First-principles data

compound & space group & case & method & remark & result \\
\hline
crystalline SiO2 in the α-cristobalite form, (101) face, with 4.9 F atoms/nm² & - & reaction Si* + F* + H2(g) → SiH* + HF(g) at a top Si atom (originally bonded to 3 O and 1 F), surface area of 1.63 nm² per cell & rev-vdW-DF2//r²SCAN+rVV10 & not checked against measurements & ΔE of ligand uptake 1.31 eV \\
alpha-Al2O3 & R-3c & S on O's site, net spin 1 μB at charge +1 and 0 μB at charge 0 & DD-r²SCAN & one charge is never the lowest (negative U); such values missed their lab check & lattice relaxation energy in charge state +1, starting from the relaxed structure of charge state 0 1.24 eV; Huang-Rhys parameter for charge state +1, from the relaxed geometry of charge state 0 17; ħω_eff, charge state q = +1, along the +1/0 configuration coordinate 62 meV; lattice relaxation energy in charge state 0, starting from the relaxed structure of charge state +1 1.33 eV; Huang-Rhys parameter for charge state 0, from the relaxed geometry of charge state +1 18; ħω_eff, charge state q = 0, along the +1/0 configuration coordinate 67 meV \\
amorphous InGaZnO4 with 6.9 OH groups/nm² & - & O atom (in CH3O; bonded to C, and to Ga of the surface; accepting an H bond from O) of reacted MeOH (split into CH3O (on Ga) and H (on O)), adsorbed at a surface density of 0.86 × 10¹⁴ per cm² & PBEsol ΔSCF on r²SCAN+rVV10 geometries & its lab check passed, but had no case like this; one small patch, and a learned potential made the glass; the surface is metastable, as it has a lower form; other products may be lower & O 1s binding energy (referenced to the vacuum level of the adsorbate-free surface, calibrated to one measured line) 536.09 eV; XPS chemical shift of O 1s from the substrate component 1.44 eV \\
short-circuited metal-insulator-metal stack (metal: Cu(001), insulator: wurtzite AlN(0001)) & - & 8-cation-layer film, fcc Cu electrodes strained to the film's lattice, monodomain, sharp interfaces & r²SCAN+rVV10 & not checked against measurements & mean out-of-plane polar cation–anion off-centring in the bulk material 0.59 Å \\
gas-phase dissociative ionization e⁻ + GaCl2(NEtMe) → GaCl(NEtMe)⁺ + Cl + 2 e⁻ & - & - & B2GP-PLYP-D3(BJ)//ωB97X-D3(BJ) & not checked against measurements & 0 K thermochemical limit for the reaction 11.24 eV \\
H-terminated Si(110) (one H per surface Si atom) & - & etch step (*Si)(*SiH)2Si(OH) + H2O(g) + H2O(g) → (*SiH)2Si(OH)2 + *SiH + H2O(g) (H2O breaking the Si-Si back bond, with a second H2O as the proton's relay), simulation cell of 1.25 nm² & HSE06-D3(BJ)//r²SCAN+rVV10 with a ωB97M-V cluster correction & r2SCAN+rVV10 missed its lab check on barriers; a higher saddle may lie on the way & forward barrier from the adsorbed state 1.73 eV; barrier height relative to the separated reactants 0.99 eV; backward barrier from the surface-bound products 1.95 eV \\
β-Si3N4(0001) with 6.0 F and 6.0 NH per nm² & - & recoil ejection of NH from the surface, kick 50° from the outward normal at a random open azimuth to the group NH as a whole, which has 2 N-Si bonds to the surface and whose N lies 1.32 Å below the highest atom, 1.50 nm² cell at 0 K, one trajectory after a recoil of 11.63 eV & r²SCAN molecular dynamics & - & net spin moment inside the atomic spheres of the NH at 106.51 fs 1.26 μ_B \\
water-induced Si–O bond rupture in a low-κ organosilicate modeled as a Si(CH3)2(OH)-OSi(OH)3 cluster in aqueous solution & - & associative mechanism, in pure water, 3 extra water molecules treated explicitly & ωB97M-V/C-PCM//B3LYP-D4 & this method missed its lab check & reactant-complex free energy at 25 °C, referenced to the free reactants 0.9 kJ/mol; ΔG of the first intermediate (adduct) vs. separated reactants at 25 °C 125.8 kJ/mol; Gibbs free energy change from the separated reactants to the second intermediate, an adduct, at 25 °C 107.7 kJ/mol; G_rel of TS3 (breaking Si···O bond, 3 H transfers, zero at separated reactants, 25 °C) 139.5 kJ/mol; Gibbs free energy change from the separated reactants to the product complex at 25 °C 17.0 kJ/mol \\
C–H activation step 1,3-CHD(ad) → c-CH2CHCHCHCHCH(ad) + H(ad) on ruthenium (10-15) & - & chd: 1,3-cyclohexadiene & RPBE//rev-vdW-DF2 & - & reaction barrier measured from the adsorbed reactant 0.35 eV; Ea,app (from the gas-phase reactant) -1.25 eV \\
single W adatom on TiN(111) with 1 ML of F occupying the sites of the next N layer & - & not reacted with the substrate & r²SCAN+rVV10 & this method missed its lab check; rests on an intact structure that is metastable against reacting with the surface; an idealized termination & adsorption energy relative to the isolated gas-phase atom (positive = exothermic) 0.23 eV \\
HfO2(-111) (monoclinic, hydroxylated, 2.3 terminal OH nm⁻² + 2.3 bridging OH nm⁻²) & - & surface O atom (bonded to O and 3 Hf; 1.4 Å below the adsorbate-free surface's top heavy atom) beside reacted F2 (split into 2 × F (on Hf)), adsorbed at a surface density of 0.76 × 10¹⁴ per cm² & r²SCAN on r²SCAN+rVV10 geometries & other products may be lower & Bader effective charge of oxygen in the ground state -0.71 e \\
reaction Mo((CH3)3CN)(N(CH3)2)2* → Mo(N(CH3)2)2* + (CH3)3CN* on Si-terminated Mo3Si(110) & - & - & harmonic transition-state theory on r²SCAN+rVV10//rev-vdW-DF2 & the same calculation in rev-vdW-DF2 missed its lab check on barriers & 200 °C forward rate constant, log10(k/s⁻¹) 4.6; 300 °C forward rate constant, log10(k/s⁻¹) 6.1; 400 °C forward rate constant, log10(k/s⁻¹) 7.1; common logarithm of the rate constant of the back reaction in s⁻¹ per site, at 300 °C and unit coverages 0.0 \\
the reaction CH3CH(CH3)NC(CH3)N* → CH3CH(CH2)NC(CH3)N* + H* on Al/Co-terminated CoAl(110) & - & - & rev-vdW-DF2 & this method missed its lab check & reaction barrier measured from the adsorbed reactant 0.53 eV \\
gaseous BeBr⁻ & - & singlet, anion of: beryllium monobromide & ωB97X-D3(BJ) & - & zero-point vibrational energy 0.026 eV; harm. freq. 420 cm-1 \\
NbAs (niobium monoarsenide) & I4_1md & unsupported Ø 0.8 nm nanowire with [110] axial orientation, made, Nb7As7 per period, 14 atoms in total & r2SCAN meta-GGA & partly reconstructed from the ideal cut & average bond length change upon relaxation from the ideal cut 3.3 %; maximum internuclear distance across the wire 7.3 Å \\
(21-34) twin interface in TaN (WC type) & - & - & r2SCAN meta-GGA & not checked against measurements; a lower structure may exist & separation energy per unit area with respect to the crystal's relaxed free surfaces 3.51 J/m² \\
step in which adsorbed CCHCHCCCHO and adsorbed O react to give adsorbed CCHCHCCCO and adsorbed OH on Mo(111) & - & - & RPBE//rev-vdW-DF2 & not checked against measurements & reaction energy at infinite separation of the adsorbed species 0.08 eV \\
4H-carborundum & P6_3mc & Ir interstitial defect, net magnetization 1 μB (q = 0), 0 μB (q = -1) & HSE06 hybrid DFT & - & configuration coordinate displacement ΔQ for the 0/-1 transition 2.48 amu^½ Å; largest single-atom relaxation between charge states 0 and -1 0.18 Å \\
amorphous MoO3 with 4.1 OH per nm² (a model of molybdenum's native oxide) & - & butylphosphonic acid adsorbed, 1.46 nm² cell, gas at 10 Pa & transition-state theory on r²SCAN+rVV10 & not checked against measurements; one patch of a glass that a learned potential made & log₁₀ of the equilibrium fractional surface coverage of the undissociated molecule at 250 °C, reactions excluded 0.0 \\
bare copper(111) & - & RuO4 adsorbed on a full inhibitor layer of butylamine (bound by BuNH2 → C4H10N* + ½ H2; 6.1 per nm²), A = 1.48 nm² per cell & rev-vdW-DF2//r²SCAN+rVV10 & not checked against measurements; it binds more strongly between the inhibitors; the adsorbed precursor is ionized, so this holds only at about one per cell & molecular ΔE_ads (negative for binding) -0.74 eV \\
clean Si-Co-Si trilayer-terminated CoSi2(111) & - & Si atom (bonded to O and 3 C) of intact adsorbed SiMe3(OMe), adsorbed at a surface density of 0.91 × 10¹⁴ per cm² & RPBE ΔSCF on r²SCAN+rVV10 geometries & its lab check passed, but had no case like this; the hole is probably overscreened in this small cell & Si 2p3/2 core-level binding energy (CLBE, Fermi-level reference, aligned to one measured peak) 101.55 eV; XPS chemical shift of Si 2p3/2 from the substrate component 2.06 eV \\
w-Al0.75Sc0.25N:Y with Y at 8.33% of cation sites & - & (0001) thin film under -1% biaxial strain, one quasirandom Al32Sc12Y4N48 supercell & r²SCAN+rVV10 & - & volume per cation 23.29 Å³; lattice parameter ratio c/a 1.565; mean wurtzite internal parameter u 0.3902; average in-plane stress (positive = tensile, negative = compressive) -3.1 GPa \\
single Ag adatom on a defect-free, free-standing h-BN monolayer & - & - & rev-vdW-DF2 on r²SCAN+rVV10 geometries & not checked against measurements & permeation barrier across the sheet, referenced to the landing site 8.56 eV \\
aqueous-phase F⁻ attack that cleaves the Si–N bond of the SiN_x model cluster Si(NHSiH3)3-NH2 & - & 1 M etchant, 3 more waters treated explicitly, associative channel & LC-ωPBE-D3(BJ)/SMD//B3LYP-D4 & this method missed its lab check; ωB97M-V's Si-N barriers are far below those from measured etch rates & Δ‡G at 25 °C (greatest increase from the reactants or any preceding local minimum) 72.8 kJ/mol; log10 of the per-bond transition state theory rate in s⁻¹ at 25 °C in 1 M etchant 0.0 \\
Sc-doped wurtzite AlN with Sc on 25% of cation sites, confined to alternate (0001) planes & - & zero stress, Al36Sc12N48 supercell, homogeneous polarization switching via the layered hexagonal phase & r²SCAN+rVV10 & not checked against measurements & switching barrier Eb 135.3 meV per formula unit; ΔE(reversed − initial), same dopant site occupancy 0.0 meV per formula unit \\
SiFI2(ads) on Si-terminated WSi2(112), tetragonal phase & - & - & r²SCAN+rVV10//rev-vdW-DF2 & the same calculation in rev-vdW-DF2 missed its lab check; the surface itself rearranges; some starts fell apart, so it may be short-lived & formation energy (gas-phase reference states: HF, SiH4, HI, H2) -4.21 eV \\
two-atom system of uncharged He and Te in free space & - & lowest electronic state found, classical scattering, repulsive part of the potential, vs. center-of-mass energy & scalar-relativistic CCSD(T) & not checked against measurements & momentum-transfer cross section at 100 eV 1.82 Å²; momentum-transfer cross section at 300 eV 0.918 Å²; momentum-transfer cross section at 1000 eV 0.369 Å²; momentum-transfer cross section at 3000 eV 0.138 Å² \\
Al(CH3)Cl2* dissociation into AlCl2* and CH3* on W(110) & - & - & harmonic transition-state theory on rev-vdW-DF2 & this method missed its lab check on barriers; no saddle, as the path falls straight to the products & 200 °C forward rate constant, log10(k/s⁻¹) 9.1; 300 °C forward rate constant, log10(k/s⁻¹) 9.6; 400 °C forward rate constant, log10(k/s⁻¹) 9.9; log10 of the probability of reaction per surface impingement from the gas at 300 °C 0.0 \\
gas-phase dissociative electron attachment e⁻ + Ir(allyl)(CO) → Ir(CO) + allyl⁻ & - & - & r²SCAN-D4//ωB97X-D3(BJ) & not checked against measurements & 0 K thermochemical limit for the reaction 2.54 eV \\
Cl substituting for Si at the (113) twin boundary in C54 TiSi2 & - & 1.4 solute atoms per nm², with a the shortest axis and c the longest & r²SCAN + Landauer transport & this method missed its lab check on pure metals' clean boundaries; may not be converged & added area-specific resistance vs. the undoped boundary 0.4 fΩ m²; resistance-area product 2.07 fΩ m²; R̄ 55.4 %; areal Landauer conductance 0.2678 ×10¹⁵ S/m² \\
reaction SiCl(OH)3(g) + e⁻ → SiCl(OH)2⁺(g) + OH⁻(g) + e⁻ & - & - & r²SCAN-D4//ωB97X-D3(BJ) & not checked against measurements & 0 K thermochemical limit for the reaction 11.17 eV \\
2H-molybdenum(IV) selenide & P6_3/mmc & S incorporated on the Se sublattice & HSE06 hybrid DFT & - & single stable charge state of the dopant 0.00 e \\